DFT results

## Pb4ScTa3O13 [R3m]
r2SCAN results
Ta quadrupolar coupling constant C_Q (absolute value): 1341 MHz
highest NQR transition frequency for Ta: 277 MHz

## Bi11O16(PO4) [P1]
r2SCAN results
mean atomic volume: 17 Å3/atom